First-principles data

[DFT (PBEsol)] Ge5MoRh4 (space group P4/mmm): density of states within about 0.2 eV of the Fermi energy = 0.661 states/eV per atom, GH = 30.15 GPa, VRH Young's modulus = 86.16 GPa, second-order elastic constant C11 = 235.9 GPa, second-order elastic constant C12 = 222.0 GPa, second-order elastic constant C13 = 142.8 GPa
[HSE06 hybrid DFT] intermetallic ScCu4Sn (space group F-43m): calculated electronic band gap = 0.00 eV
[rev-vdW-DF2] Li2TeBr6 (space group R-3): average volume per atom = 27.4 Å3/atom
[DFT (PBEsol)] ordered In0.5Al0.5Se (space group I-42d), at 0.5 GPa: average volume per atom = 25.8 Å3/atom
[HSEsol] cerium ruthenium aluminum carbide Ce2Ru2Al2C (space group C2/m): calculated electronic band gap = 0.00 eV
[rVV10] Sc2SeTe2 (space group R-3m): average volume per atom = 28.0 Å3/atom
[DFT (PBEsol)] strontium calcium hafnium oxide Sr3Ca3HfO8 (space group C2/m), -2% uniaxial strain along [001]: average volume per atom = 15.5 Å3/atom
[PBEsol+DMFT] intermetallic MoRuCoAl (space group Pmmm), on the lattice of TaRuCoAl: largest local d moment surviving at long times in the paramagnet = 0.868 μB, maximum instantaneous local moment of a d shell = 1.785 μB, QP mass enhancement = 2.163
[PET-MAD-S 1.6 (machine-learned potential)] B10N8AsP (space group C222): average volume per atom = 6.9 Å3/atom
[TASK] calcium hafnium selenide Ca3Hf2Se7 (space group I4/mmm): calculated electronic band gap = 0.68 eV
[PET-OMat-S (machine-learned potential)] intermetallic Sc3IrRhPb (space group P4mm): configurational energy relative to the ordered I4/mmm structure containing 100% unlike pairs = 10.99 meV atom⁻¹
[MS1] Au4Zn5 (space group I4/mmm) (remark: doubtful: it includes the strain energy of another functional's geometry): formation energy from the elements = -0.19 eV per atom